{"compound": "(101̄0)-oriented Al₃Pd₂PtZr₃ surface", "space_group": "P6̄2m, No. 189", "system": "11.9 Å film", "method": "HSE06", "electronic density of states near the Fermi level (within about 0.2 eV) [states/eV per atom]": 0.452}
{"compound": "Hf2Ga2Al", "space_group": "Fdd2", "system": "(100) surface, 11.6 Å film", "method": "HSE06", "electronic density of states near the Fermi level (within about 0.2 eV) [states/eV per atom]": 0.404}
{"compound": "HfSb₂ (hafnium diantimonide)", "space_group": "I4/mcm, No. 140", "system": "(101) slab, 4.5 Å film", "method": "HSE06", "electronic density of states near the Fermi level (within about 0.2 eV) [states/eV per atom]": 0.584}
{"compound": "Ga₆Mg₂Ba", "space_group": "Immm, No. 71", "method": "AM05", "electronic density of states near the Fermi level (within about 0.2 eV) [states/eV per atom]": 0.314}
{"compound": "(112̄0)-oriented Ir₃Ru surface", "space_group": "R3̄m, No. 166", "system": "8.1 Å film", "method": "LDA", "electronic density of states near the Fermi level (within about 0.2 eV) [states/eV per atom]": 1.276}
{"compound": "AgCu5", "space_group": "Amm2", "system": "(010) surface, 3.9 Å film", "method": "r²SCAN", "electronic density of states near the Fermi level (within about 0.2 eV) [states/eV per atom]": 0.281}
{"compound": "(100)-oriented epsilon-SnAg₃ surface", "system": "4.8 Å film", "method": "r²SCAN", "electronic density of states near the Fermi level (within about 0.2 eV) [states/eV per atom]": 0.477}
{"compound": "Sn₄RhLa₂", "space_group": "Amm2, No. 38", "method": "HISS", "electronic density of states near the Fermi level (within about 0.2 eV) [states/eV per atom]": 0.403}
{"compound": "(101̄0)-oriented SnRhLu surface", "space_group": "P6̄2m, No. 189", "system": "13.0 Å film", "method": "PBEsol", "remark": "doubtful", "electronic density of states near the Fermi level (within about 0.2 eV) [states/eV per atom]": 0.661}
{"compound": "(100)-oriented ZnZr₂N surface", "space_group": "Cmcm, No. 63", "system": "8.1 Å film", "method": "r²SCAN+SOC", "electronic density of states near the Fermi level (within about 0.2 eV) [states/eV per atom]": 0.640}
{"compound": "NiY₂BaO₅", "space_group": "Immm, No. 71", "method": "PBEsol", "remark": "not the ground state", "electronic density of states near the Fermi level (within about 0.2 eV) [states/eV per atom]": 0.300, "spin polarisation near the Fermi level [%]": -60.30, "largest local magnetic moment (spin contribution) [μB]": 0.977}
{"compound": "(110)-oriented Zn₅Pd₄Zr surface", "space_group": "P4/mmm, No. 123", "system": "4.3 Å film", "method": "BEEF-vdW", "remark": "doubtful", "electronic density of states near the Fermi level (within about 0.2 eV) [states/eV per atom]": 0.625}
{"compound": "(100)-oriented Al₂Ni₂Y surface", "space_group": "I4/mmm, No. 139", "system": "7.9 Å film", "method": "r²SCAN", "remark": "doubtful", "electronic density of states near the Fermi level (within about 0.2 eV) [states/eV per atom]": 0.629}
{"compound": "BiInAu", "space_group": "P3m1, No. 156", "method": "r²SCAN", "remark": "doubtful", "electronic density of states near the Fermi level (within about 0.2 eV) [states/eV per atom]": 0.389}
{"compound": "AlInMg", "space_group": "P4/nmm, No. 129", "method": "PBEsol+SOC", "electronic density of states near the Fermi level (within about 0.2 eV) [states/eV per atom]": 0.476}
{"compound": "IrV₈", "space_group": "I4/mmm, No. 139", "method": "HSE06", "electronic density of states near the Fermi level (within about 0.2 eV) [states/eV per atom]": 0.861}